formula & space group & experiment & method & formation energy [eV per atom] \\
\hline
Ba2C3 & Pnnm & - & r²SCAN+rVV10 & -0.1 \\
BeCN$_{2}$ & I4$_{1}$22, tetragonal & - & r²SCAN & -0.2 \\
Y2W3O12 & R-3c & Y2W3O12 (Pbcn): formation enthalpy -2.89 eV/atom & r²SCAN & -2.8 \\
zinc indium telluride ZnIn$_{2}$Te$_{4}$ & I$\bar{4}$, tetragonal & - & HSE & -0.5 \\
CuO & P-1 & CuO (C2/c): formation enthalpy -155 kJ/mol (298 K, rounded value given as exercise data) & r²SCAN+U+rVV10 & -0.8 \\
Cs$_{8}$PbSn$_{7}$I$_{8}$O$_{48}$ & P312, trigonal & - & r²SCANh & -1.1 \\
strontium cobalt oxide Sr$_{18}$Co$_{12}$O$_{35}$ & P1, triclinic & - & r²SCAN+U & -2.3 \\
Y-Zr-Ni compound YZrNi$_{2}$ & Amm2, orthorhombic & - & GGA-PBEsol & -0.4 \\